Simulation summary

Co7NiTi4 [P2/m], at 20 gigapascals; r2SCAN meta-GGA; lattice parameter a: 4.537 Å; b: 4.547 Å; length of lattice vector c: 6.422 Å; mass density: 8.306 g/cc; nearest-neighbor distance averaged over all atoms: 2.392 Å; min. Ti–1NN distance: 2.650 Å
AsTi [P63/mmc], at 7.5 gigapascals; r2SCAN meta-GGA; lattice parameter a: 3.571 Å; length of lattice vector c: 11.86 Å; mass density: 6.224 g/cc; nearest-neighbor distance averaged over all atoms: 2.515 Å; min. Ti–1NN distance: 2.489 Å; longest Ti–neighbour distance in the first coordination sphere: 2.593 Å; vs observed: AsTi (B_i, P63/mmc) at ambient pressure: a = 3.64, c = 12.05 Å
In5P2As3 [Cm]; HSE06 hybrid DFT; lattice parameter a: 14.13 Å; b: 4.262 Å; length of lattice vector c: 10.43 Å; mass density: 5.230 g/cc; nearest-neighbor distance averaged over all atoms: 2.584 Å; interaxial angle β in the conventional cell: 119.5 deg
MgCd4Te5 [I-4m2], -2% biaxial strain in the (001) plane; HSE06 hybrid DFT; lattice parameter a: 4.537 Å; length of lattice vector c: 33.51 Å; mass density: 5.353 g/cc; nearest-neighbor distance averaged over all atoms: 2.816 Å; min. Te–1NN distance: 2.789 Å; longest Te–neighbour distance in the first coordination sphere: 2.831 Å
Al3As2In2Sb3 [R3m]; HSE06 hybrid DFT; lattice parameter a: 4.346 Å; length of lattice vector c: 53.13 Å; mass density: 4.733 g/cc; nearest-neighbor distance averaged over all atoms: 2.619 Å; min. In–1NN distance: 2.644 Å; longest In–neighbour distance in the first coordination sphere: 2.833 Å
Ag2HgS2Se2Sn [C2]; r2SCAN meta-GGA; lattice parameter a: 13.48 Å; b: 5.868 Å; length of lattice vector c: 5.900 Å; mass density: 5.972 g/cc; nearest-neighbor distance averaged over all atoms: 2.508 Å; interaxial angle β in the conventional cell: 115.6 deg
AlInN4Sc2 [P4mm], (001) biaxial strain, ε = +0.75%; HSE06 hybrid DFT; lattice parameter a: 3.186 Å; length of lattice vector c: 8.763 Å; mass density: 5.372 g/cc; nearest-neighbor distance averaged over all atoms: 2.118 Å; min. In–1NN distance: 2.167 Å; longest In–neighbour distance in the first coordination sphere: 2.296 Å
cubic CdTe; HSE06 hybrid DFT; lattice parameter a: 6.563 Å; mass density: 5.638 g/cc; nearest-neighbor distance averaged over all atoms: 2.842 Å; min. Te–1NN distance: 2.842 Å; longest Te–neighbour distance in the first coordination sphere: 2.842 Å; vs observed: a = 6.477 Å (sphalerite, 298 K), density = 5.86 g/cm³ (300 K)